Computed values

| Crystal | Symmetry | Case | Functional | Result |
|---|---|---|---|---|
| Ir2Cu2Zn5 | P-1 | 193Ir Mössbauer spectrum | r²SCAN | isomer shift at Ir nuclei with respect to a metallic Ir absorber -0.54 mm/s |
| Ce3Ir2Cu2Si4 | Immm | 193Ir Mössbauer spectrum | r²SCAN | isomer shift at Ir nuclei with respect to a metallic Ir absorber 0.06 mm/s |
| CaTa2Ir2 | I4/mmm | 193Ir Mössbauer spectrum | r²SCAN | isomer shift at Ir nuclei with respect to a metallic Ir absorber 2.84 mm/s |
| Ir2SnSi | Pmmn | 193Ir Mössbauer spectrum | r²SCAN | isomer shift at Ir nuclei with respect to a metallic Ir absorber -0.24 mm/s |
| NaAg2IrBr8 | P-1 | 193Ir Mössbauer spectrum | r2SCAN+rVV10 | isomer shift at Ir nuclei with respect to a metallic Ir absorber -1.63 mm/s |
| Sc3IrIn2 | Cmmm | 193Ir Mössbauer spectrum | r²SCAN | isomer shift at Ir nuclei with respect to a metallic Ir absorber 1.45 mm/s |
| ThCr2Si2-type NdIr2Si2 | - | 193Ir Mössbauer spectrum | r²SCAN | isomer shift at Ir nuclei with respect to a metallic Ir absorber -0.12 mm/s |
| Ir2NiGa | Fm-3m | 193Ir Mössbauer spectrum | r²SCAN | isomer shift at Ir nuclei with respect to a metallic Ir absorber -0.86 mm/s; quadrupole splitting ΔEQ of Ir 0.00 mm/s |
| NiPdIrO6 | P-31c | 193Ir Mössbauer spectrum | r²SCAN | isomer shift at Ir nuclei with respect to a metallic Ir absorber 0.70 mm/s |
| Ce2IrIn8 | P4/mmm | 193Ir Mössbauer spectrum | r²SCAN | isomer shift at Ir nuclei with respect to a metallic Ir absorber -0.76 mm/s |
| Y8IrS3 | P63mc | 193Ir Mössbauer spectrum | r2SCAN+rVV10 | isomer shift at Ir nuclei with respect to a metallic Ir absorber 3.74 mm/s |
| YIrPdGe2 | I-4m2 | 193Ir Mössbauer spectrum | r²SCAN | isomer shift at Ir nuclei with respect to a metallic Ir absorber -0.63 mm/s |
| ZrIrCuSn | F-43m | 193Ir Mössbauer spectrum | r²SCAN | isomer shift at Ir nuclei with respect to a metallic Ir absorber 0.38 mm/s; quadrupole splitting ΔEQ of Ir 0.00 mm/s |
| IrBe2 | Cmcm | 193Ir Mössbauer spectrum | r²SCAN | isomer shift at Ir nuclei with respect to a metallic Ir absorber 0.45 mm/s |
| ScRuIrGa | Pmmm | 193Ir Mössbauer spectrum | r²SCAN | isomer shift at Ir nuclei with respect to a metallic Ir absorber -0.03 mm/s |
| W2IrB2 | Immm | 193Ir Mössbauer spectrum | r²SCAN | isomer shift at Ir nuclei with respect to a metallic Ir absorber 0.49 mm/s |
| MgHf2Co2Ir2Al | P-4m2 | 193Ir Mössbauer spectrum | r²SCAN | isomer shift at Ir nuclei with respect to a metallic Ir absorber 1.35 mm/s |
| Hf6Ru5Ir | Immm | 193Ir Mössbauer spectrum | r²SCAN | isomer shift at Ir nuclei with respect to a metallic Ir absorber 1.21 mm/s |
| Ca3Ir2As3 | Cmcm | 193Ir Mössbauer spectrum | r²SCAN | isomer shift at Ir nuclei with respect to a metallic Ir absorber 0.05 mm/s |
| La6Rh2IrN | R3 | 193Ir Mössbauer spectrum | r²SCAN | isomer shift at Ir nuclei with respect to a metallic Ir absorber 3.58 mm/s |
| Nb2IrPd | P4/mmm | 193Ir Mössbauer spectrum | r²SCAN | isomer shift at Ir nuclei with respect to a metallic Ir absorber 1.23 mm/s |
| Zr3IrPd | Cmcm | 193Ir Mössbauer spectrum | r²SCAN | isomer shift at Ir nuclei with respect to a metallic Ir absorber 2.11 mm/s |
| Ca2Rh3Ir2B4 | Fmmm | 193Ir Mössbauer spectrum | r²SCAN | isomer shift at Ir nuclei with respect to a metallic Ir absorber -0.16 mm/s |
| Ca2Ir2In | C2/c | 193Ir Mössbauer spectrum | r²SCAN | isomer shift at Ir nuclei with respect to a metallic Ir absorber 1.43 mm/s |